Simulation summary

DFT-r2SCAN gives (100) cleavage with In replacing Mo atoms at the fracture plane in Mo in Im-3m (2.52 In atoms/nm² (1 per 4 primitive in-plane cells), charge-neutral supercell, cleavage plane between atomic layers 1.58 Å apart, In in the crystal prior to cleavage) (remark: r2SCAN probably overstates the clean faces' magnetism) an In Bader charge of -0.08 e, a nearest In–Mo separation of 2.804 Å and a dilation normal to the plane of the sheet of 0.07 Å.

DFT-r2SCAN predicts that N substituting for P complexed with a H interstitial defect (N_P–H_i) in InP (charge +1, atom: In with 1 N at 2.25 Å and 3 P at 2.54 to 2.58 Å, 2.3 Å from the defect) has a ground-state Bader charge of In of 0.97 e and a change in In Bader charge relative to the perfect crystal of 0.15 e.

DFT-r2SCAN gives Ge substituting for Ga complexed with In substituting for Ga (Ge_Ga–In_Ga) in β-Ga2O3 in C2/m (charge +1, on the Ga site with 4 O at 1.84 to 1.87 Å and the Ga site with 6 O at 1.94 to 2.07 Å, atom: In with 6 O at 2.08 to 2.19 Å, part of the defect) a ground-state Bader charge of In of 1.98 e.

DFT-r2SCAN gives In substituting for C (In_C) in MoC in P-6m2 an In Bader charge of 0.06 e, an atomic magnetic moment of indium of 0 μ_B, an Ω_rel of 18.1 Å^3, a nearest In–Mo separation of 2.42 Å and a nearest In–C separation of 2.82 Å.

r2SCAN+rVV10 gives lone In adatom on a suspended 1H-MoS2 sheet, one layer thick, strained 4% in biaxial tension, with two nearest S vacancies on opposite surfaces (adatom at its binding site) a net Bader charge of In of 0.52 e, a m_Hirshfeld(In) of 0.01 μ_B, a total magnetic moment of 1 μ_B, a closest In–S distance of 3.39 Å and a closest In–Mo distance of 3.39 Å.

DFT-r2SCAN predicts that In diffusing by the vacancy mechanism in RuSi in Pm-3m (on the Si sublattice, in a pair with one Si vacancy) has a QTAIM charge of In in the ground-state configuration of 0.71 e, a magnetic moment of In in the lowest-energy state of 0 μ_B, a ground-state relaxation volume of 2.2 Å^3, a shortest In–Ru interatomic distance in the most stable configuration of 2.60 Å and a shortest In–Si interatomic distance in the most stable configuration of 2.93 Å.

DFT-r2SCAN gives an added In atom in NbC in Fm-3m (on a C site, having kicked out the C atom) an In Bader charge of -0.16 e, an atomic magnetic moment of indium of 0 μ_B, an Ω_rel of 25.1 Å^3, a nearest In–C separation of 2.16 Å and a nearest In–Nb separation of 2.51 Å.